Computed values

monoclinic HfO2, interstitial silver atom (Ag(i)), total magnetic moment 0 μB for q = +1 and 1 μB for q = 0 / HSE (remark: one charge is never the lowest (negative U); from an extrapolated curve; such barriers missed their lab check, and real ones can be far lower) / classical barrier to electron trapping by the defect in charge state +1, from configuration-coordinate curves 0.01 eV / nonradiative electron capture barrier in the Marcus approximation, charge state +1 before capture 0.02 eV
beta-Si3N4, selenium-on-nitrogen substitution (SeN), N site type: 3 × Si at mean 1.73 Å, spin polarization 0 μB at q = +1 and 1 μB at q = 0, metastable minimum used for q = +1 / r²SCAN (remark: one charge is never the lowest (negative U); one vibration describes it poorly; from an extrapolated curve; such barriers missed their lab check, and real ones can be far lower) / classical barrier to electron trapping by the defect in charge state +1, from configuration-coordinate curves 0.03 eV / nonradiative electron capture barrier in the Marcus approximation, charge state +1 before capture 0.03 eV / activation barrier for capture of a hole at charge 0, Marcus model 0.09 eV
α-quartz SiO2, gallium-on-silicon substitution (GaSi), total magnetic moment 1 μB for q = 0 and 0 μB for q = -1 / r²SCAN (remark: from an extrapolated curve; such barriers missed their lab check, and real ones can be far lower) / classical barrier for hole capture at charge state -1 (configuration-coordinate diagram) 0.04 eV / activation barrier for capture of a hole at charge -1, Marcus model 0.03 eV
4H-SiC, iridium-on-silicon substitution (IrSi), Si(h) site, total magnetization 2 μ_B (q = -1) and 3 μ_B (q = -2) / HSE (remark: such barriers missed their lab check, and real ones can be far lower) / classical barrier to electron trapping by the defect in charge state -1, from configuration-coordinate curves 0.00 eV / nonradiative electron capture barrier in the Marcus approximation, charge state -1 before capture 0.00 eV